crystal  case  method  remark  result
Hf(NMe2)4 adsorbed on bare TiN(111), ending in Ti  molecular adsorbate, areal density 0.68 nm⁻²  r2SCAN+rVV10  the slab's magnetism is unchecked; the slab's magnetism is probably much exaggerated; at best metastable, as a reacted form is lower in r2SCAN+rVV10  E$_{def}$(surface) 0.13 eV; deformation energy of the adsorbate 1.57 eV; interaction energy (E$_{int}$) of the distorted fragments, adsorbate and surface -5.05 eV; adsorption energy contribution from nonlocal vdW correlation -1.18 eV
bromine adatom on amorphous Al$_{2}$O$_{3}$ with a surface OH density of 7.2 per nm²  surface coverage 0.90 /nm²  r2SCAN+rVV10  one small patch, and a learned potential made the glass; the surface is metastable, as it has a lower form  E$_{def}$(surface) 0.14 eV; interaction energy (E$_{int}$) of the distorted fragments, adsorbate and surface -1.20 eV; adsorption energy contribution from nonlocal vdW correlation -0.20 eV; ΔZPE of adsorption 0.01 eV
ZnEt2 adsorbed on Si0.5Ge0.5(100)-(2×1), with one Cl on each dimer atom  molecular adsorbate, areal density 0.82 nm⁻²  r2SCAN+rVV10  one random arrangement of the alloy; at best metastable, as a reacted form is lower in r2SCAN+rVV10  E$_{def}$(surface) 0.00 eV; deformation energy of the adsorbate 0.00 eV; interaction energy (E$_{int}$) of the distorted fragments, adsorbate and surface -0.43 eV; adsorption energy contribution from nonlocal vdW correlation -0.28 eV
SiI$_{4}$(ads) on surface-fluorinated monoclinic-phase HfO$_{2}$($\bar{1}$11) with 18.3 F per 100 Å²  molecular adsorbate, areal density 0.76 nm⁻²  r2SCAN+rVV10  the surface is metastable, as it has a lower form  E$_{def}$(surface) 0.03 eV; deformation energy of the adsorbate 0.01 eV; interaction energy (E$_{int}$) of the distorted fragments, adsorbate and surface -0.64 eV; adsorption energy contribution from nonlocal vdW correlation -0.47 eV; ΔZPE of adsorption 0.01 eV; highest harmonic wavenumber of the adsorbate 411 1/cm